DFT results

* Sr₅Co₂N₄ (space group #130): DFT-r2SCAN hole effective mass m_h* in the (001) plane 48 m_0
* PtSc₇Cl₁₂ (space group #148): DFT-r2SCAN hole effective mass m_h* in the (001) plane 18 m_0, c-axis hole effective mass 13 m_0
* VClF (space group #12): r²SCAN+U+rVV10 m*_h,b 6.2 m_0, valence-band hole effective mass at an angle of 2° to a 15 m_0
* TlAs₃O₈ (space group #147): DFT-r2SCAN hole effective mass m_h* in the (001) plane 3.6 m_0, c-axis hole effective mass 3.5 m_0
* CuMg₂InSe₄ (space group #8): r²SCAN+rVV10 m*_h,b 0.33 m_0, c-axis hole effective mass 2.8 m_0, hole effective mass perpendicular to the bc plane 44 m_0
* LiAgCeCl₆ (space group #163): r²SCAN+rVV10 hole effective mass m_h* in the (001) plane 3.9 m_0, c-axis hole effective mass 3.4 m_0
* LiCuF2 (space group R-3m): DFT-r2SCAN hole effective mass m_h* in the (001) plane 1.7 m_0, c-axis hole effective mass 12 m_0
* Ca₃AlP₃ (space group #62): DFT-r2SCAN m*_h,b 0.40 m_0, c-axis hole effective mass 1.4 m_0, m_h* along a 2.0 m_0
* Y2CoTiO6 (space group P21/c): r²SCAN+U hole effective mass at 5° from the normal to the ab plane 2.9 m_0, m*_h,b 11 m_0, valence-band hole effective mass at an angle of 5° to a 14 m_0
* Li₂Mg₂(SO₄)₃ (space group #60): DFT-r2SCAN m*_h,b 2.7 m_0, m_h* along a 3.5 m_0, c-axis hole effective mass 12 m_0
* C₁₅H₁₃NO₄ (space group #2): r²SCAN+rVV10 valence-band hole effective mass at an angle of 3° to a 4.7 m_0, effective mass of holes at 4° to the ac-plane normal 8.0 m_0, hole eff. mass (10° from c) 25 m_0
* C6H10N4O4 (space group P-1): r²SCAN+rVV10 hole eff. mass (9° from [01−1]) 42 m_0